{"formula": "hawleyite (CdS)", "case": "fluorine-on-sulfur substitution, atoms exchanged with reservoirs of the pure elements", "xc": "rev-vdW-DF2 with HSE06 band edges", "remark": "not checked against measurements", "formation energy (EF = Eg/2) [eV]": -1.72, "ground-state defect charge for EF − EV = Eg/2 [e]": 1}
{"formula": "ordered In0.75Al0.25As", "sg": "P-43m, No. 215", "case": "germanium-on-aluminum substitution, ordered compound, μi set to the pure elements", "xc": "rev-vdW-DF2 with HSE06 band edges", "remark": "not checked against measurements", "formation energy (EF = Eg/2) [eV]": 1.09, "ground-state defect charge for EF − EV = Eg/2 [e]": 1}
{"formula": "Ta3N5", "sg": "Cmcm", "case": "F on N's site, on the 8f site with 3 Ta neighbours at a mean 2.01 Å, with the pure elements as reservoirs", "xc": "HSE06", "remark": "not checked against measurements", "formation energy (EF = Eg/2) [eV]": -4.14, "ground-state defect charge for EF − EV = Eg/2 [e]": 2, "formation energy at the VBM for charge state +2 [eV]": -6.41}
{"formula": "zinc-blende Ge0.5Si0.5", "sg": "F-43m, No. 216", "case": "sodium-on-germanium substitution, atoms exchanged with reservoirs of the pure elements", "xc": "r2SCAN with HSE06 band edges", "remark": "not converged with the cell's size; not checked against measurements", "formation energy (EF = Eg/2) [eV]": 4.04, "ground-state defect charge for EF − EV = Eg/2 [e]": -1}
{"formula": "B4 C1", "sg": "Cm, No. 8", "case": "arsenic interstitial, atoms exchanged with reservoirs of the pure elements", "xc": "rev-vdW-DF2 with HSE06 band edges", "remark": "a lower state may be missing; not checked against measurements", "formation energy (EF = Eg/2) [eV]": 8.01, "ground-state defect charge for EF − EV = Eg/2 [e]": -1}
{"formula": "wurtzite CdSe", "case": "ruthenium interstitial, atoms exchanged with reservoirs of the pure elements", "xc": "rev-vdW-DF2 with HSE06 band edges", "remark": "a lower state may be missing; not checked against measurements", "formation energy (EF = Eg/2) [eV]": 3.08, "ground-state defect charge for EF − EV = Eg/2 [e]": 2}
{"formula": "3C-SiC", "sg": "F-43m, No. 216", "case": "erbium-on-silicon substitution, atoms exchanged with reservoirs of the pure elements", "xc": "rev-vdW-DF2 with HSE06 band edges", "remark": "not converged with the cell's size; the guest's 4f shell is frozen; not checked against measurements", "formation energy (EF = Eg/2) [eV]": 4.24, "ground-state defect charge for EF − EV = Eg/2 [e]": -1}
{"formula": "β-Ga2O3", "sg": "C2/m", "case": "interstitial Mg, with the pure elements as reservoirs", "xc": "r2SCAN with HSE06 band edges", "remark": "a lower state may be missing; not checked against measurements", "formation energy (EF = Eg/2) [eV]": -1.93, "ground-state defect charge for EF − EV = Eg/2 [e]": 2}
{"formula": "zinc-blende BP", "case": "oxygen-on-phosphorus substitution, atoms exchanged with reservoirs of the pure elements", "xc": "r2SCAN with HSE06 band edges", "remark": "not checked against measurements", "formation energy (EF = Eg/2) [eV]": 1.18, "ground-state defect charge for EF − EV = Eg/2 [e]": 0.00}
{"formula": "zinc-blende InP", "case": "titanium interstitial, atoms exchanged with reservoirs of the pure elements", "xc": "rev-vdW-DF2 with HSE06 band edges", "remark": "a lower state may be missing; not checked against measurements", "formation energy (EF = Eg/2) [eV]": 1.25, "ground-state defect charge for EF − EV = Eg/2 [e]": 2}
{"formula": "alpha-Si3N4", "sg": "P31c", "case": "interstitial O, with the pure elements as reservoirs", "xc": "HSE06", "remark": "a lower state may be missing; not checked against measurements", "formation energy (EF = Eg/2) [eV]": 0.77, "ground-state defect charge for EF − EV = Eg/2 [e]": -2, "formation energy at the VBM for charge state +1 [eV]": 0.86, "formation energy at the VBM for charge state 0 [eV]": 1.76, "formation energy at the VBM for charge state -2 [eV]": 6.90}
{"formula": "B-Nb2O5", "case": "chlorine interstitial, atoms exchanged with reservoirs of the pure elements", "xc": "HSE06", "remark": "a lower state may be missing; not checked against measurements", "formation energy (EF = Eg/2) [eV]": 2.87, "ground-state defect charge for EF − EV = Eg/2 [e]": 1, "formation energy at the VBM for charge state +1 [eV]": 0.78, "formation energy at the VBM for charge state -1 [eV]": 6.26}
{"formula": "wurtzite GaN", "case": "nickel interstitial, atoms exchanged with reservoirs of the pure elements", "xc": "HSE06", "remark": "a lower state may be missing; a hybrid suits this metal reservoir poorly; not checked against measurements", "formation energy (EF = Eg/2) [eV]": 3.69, "ground-state defect charge for EF − EV = Eg/2 [e]": 1, "formation energy at the VBM for charge state +2 [eV]": 0.81, "formation energy at the VBM for charge state +1 [eV]": 2.09, "formation energy at the VBM for charge state 0 [eV]": 4.49}
{"formula": "ordered Ge0.25Si0.75", "sg": "P-4m2, No. 115", "case": "fluorine-on-germanium substitution, ordered compound, μi set to the pure elements", "xc": "r2SCAN with HSE06 band edges", "remark": "not checked against measurements", "formation energy (EF = Eg/2) [eV]": -0.30, "ground-state defect charge for EF − EV = Eg/2 [e]": 0.00}
{"formula": "rhombohedral Sb2Te3", "sg": "R-3m, No. 166", "case": "boron-on-antimony substitution, atoms exchanged with reservoirs of the pure elements", "xc": "HSE06", "remark": "an unsure finite-size correction; not checked against measurements", "formation energy (EF = Eg/2) [eV]": 1.82, "ground-state defect charge for EF − EV = Eg/2 [e]": 0.00, "formation energy at the VBM for charge state 0 [eV]": 1.82}
{"formula": "tetragonal GeO2", "case": "silicon interstitial, atoms exchanged with reservoirs of the pure elements", "xc": "r2SCAN with HSE06 band edges", "remark": "a lower state may be missing; an unsure finite-size correction; not checked against measurements", "formation energy (EF = Eg/2) [eV]": -1.17, "ground-state defect charge for EF − EV = Eg/2 [e]": 4}
{"formula": "ordered In0.125Al0.875N", "sg": "Cm, No. 8", "case": "silicon-on-aluminum substitution, ordered alloy, 4-fold N-coordinated 4b site, mean host bond length 1.89 Å, pure-element chemical potentials", "xc": "rev-vdW-DF2 with HSE06 band edges", "remark": "not checked against measurements", "formation energy (EF = Eg/2) [eV]": 0.26, "ground-state defect charge for EF − EV = Eg/2 [e]": 1}
{"formula": "cubic BAs", "case": "tungsten-on-boron substitution, atoms exchanged with reservoirs of the pure elements", "xc": "HSE06", "remark": "a hybrid suits this metal reservoir poorly; not checked against measurements", "formation energy (EF = Eg/2) [eV]": 5.78, "ground-state defect charge for EF − EV = Eg/2 [e]": 0.00, "formation energy at the VBM for charge state +1 [eV]": 5.21, "formation energy at the VBM for charge state 0 [eV]": 5.78, "formation energy at the VBM for charge state -1 [eV]": 6.77}
{"formula": "B3 AlAs", "case": "sodium-on-aluminum substitution, atoms exchanged with reservoirs of the pure elements", "xc": "r2SCAN with HSE06 band edges + a polaron self-interaction correction", "remark": "not checked against measurements", "formation energy (EF = Eg/2) [eV]": 2.48, "ground-state defect charge for EF − EV = Eg/2 [e]": -1}
{"formula": "Mg1 O1", "sg": "Fm-3m, No. 225", "case": "bromine-on-oxygen substitution, atoms exchanged with reservoirs of the pure elements", "xc": "HSE06", "remark": "not checked against measurements", "formation energy (EF = Eg/2) [eV]": 6.83, "ground-state defect charge for EF − EV = Eg/2 [e]": 1, "formation energy at the VBM for charge state +1 [eV]": 3.56}
{"formula": "bixbyite In2O3", "sg": "Ia-3, No. 206", "case": "selenium-on-oxygen substitution, atoms exchanged with reservoirs of the pure elements", "xc": "r2SCAN with HSE06 band edges", "remark": "not checked against measurements", "formation energy (EF = Eg/2) [eV]": 3.69, "ground-state defect charge for EF − EV = Eg/2 [e]": 2}
{"formula": "rutile SnO2", "case": "hafnium-on-tin substitution, atoms exchanged with reservoirs of the pure elements", "xc": "rev-vdW-DF2 with HSE06 band edges", "remark": "not checked against measurements", "formation energy (EF = Eg/2) [eV]": -5.23, "ground-state defect charge for EF − EV = Eg/2 [e]": 0.00}
{"formula": "Al7BN8", "sg": "Cm", "case": "Mg on B's site, an ordered alloy, with the pure elements as reservoirs", "xc": "r2SCAN with HSE06 band edges", "remark": "not converged with the cell's size; not checked against measurements", "formation energy (EF = Eg/2) [eV]": -1.44, "ground-state defect charge for EF − EV = Eg/2 [e]": -1}
{"formula": "ordered Hf0.5Zr0.5O2", "sg": "P21, No. 4", "case": "titanium-on-hafnium substitution, ordered compound, μi set to the pure elements", "xc": "rev-vdW-DF2 with HSE06 band edges", "remark": "not checked against measurements", "formation energy (EF = Eg/2) [eV]": 1.73, "ground-state defect charge for EF − EV = Eg/2 [e]": 0.00}
{"formula": "cubic Sc2O3", "sg": "Ia-3", "case": "C on Sc's site, on the 24d site with 6 O neighbours at a mean 2.12 Å, with the pure elements as reservoirs", "xc": "rev-vdW-DF2 with HSE06 band edges", "remark": "not checked against measurements", "formation energy (EF = Eg/2) [eV]": 8.69, "ground-state defect charge for EF − EV = Eg/2 [e]": 1}
{"formula": "ZrSiO4", "sg": "I41/amd", "case": "P on Zr's site, with the pure elements as reservoirs", "xc": "HSE06", "remark": "a hybrid suits this metal reservoir poorly; not checked against measurements", "formation energy (EF = Eg/2) [eV]": 9.98, "ground-state defect charge for EF − EV = Eg/2 [e]": -1, "formation energy at the VBM for charge state +1 [eV]": 7.74, "formation energy at the VBM for charge state -1 [eV]": 13.21, "formation energy at the VBM for charge state -2 [eV]": 19.37, "formation energy at the VBM for charge state -3 [eV]": 25.59}
{"formula": "YAG (Y3Al5O12)", "sg": "Ia-3d, No. 230", "case": "sodium interstitial, atoms exchanged with reservoirs of the pure elements", "xc": "HSE06", "remark": "a lower state may be missing; not checked against measurements", "formation energy (EF = Eg/2) [eV]": 2.50, "ground-state defect charge for EF − EV = Eg/2 [e]": 1, "formation energy at the VBM for charge state +1 [eV]": -0.65, "formation energy at the VBM for charge state 0 [eV]": 5.34}
{"formula": "ZnInGaO4", "sg": "R3m", "case": "interstitial Li, with the pure elements as reservoirs", "xc": "r2SCAN with HSE06 band edges", "remark": "a lower state may be missing; not checked against measurements", "formation energy (EF = Eg/2) [eV]": -2.14, "ground-state defect charge for EF − EV = Eg/2 [e]": 1}
{"formula": "Dy2O3", "sg": "Ia-3", "case": "interstitial Zn, with the pure elements as reservoirs", "xc": "HSE06", "remark": "a lower state may be missing; the guest's 4f shell is frozen; not checked against measurements", "formation energy (EF = Eg/2) [eV]": 1.83, "ground-state defect charge for EF − EV = Eg/2 [e]": 2, "formation energy at the VBM for charge state +2 [eV]": -3.64, "formation energy at the VBM for charge state 0 [eV]": 4.91, "formation energy at the VBM for charge state -1 [eV]": 9.74, "formation energy at the VBM for charge state -2 [eV]": 14.97}
{"formula": "α-Al2O3", "case": "selenium-on-oxygen substitution, atoms exchanged with reservoirs of the pure elements", "xc": "rev-vdW-DF2 with HSE06 band edges", "remark": "not checked against measurements", "formation energy (EF = Eg/2) [eV]": 9.63, "ground-state defect charge for EF − EV = Eg/2 [e]": 0.00}
{"formula": "romarchite (SnO)", "case": "argon interstitial, atoms exchanged with reservoirs of the pure elements", "xc": "rev-vdW-DF2 with HSE06 band edges", "remark": "an unsure finite-size correction; a lower state may be missing; not converged with the cell's size; not checked against measurements", "formation energy (EF = Eg/2) [eV]": 4.22, "ground-state defect charge for EF − EV = Eg/2 [e]": 0.00}
{"formula": "alpha-TeO2", "case": "chlorine interstitial, atoms exchanged with reservoirs of the pure elements", "xc": "r2SCAN with HSE06 band edges", "remark": "a lower state may be missing; not checked against measurements", "formation energy (EF = Eg/2) [eV]": 1.93, "ground-state defect charge for EF − EV = Eg/2 [e]": -1}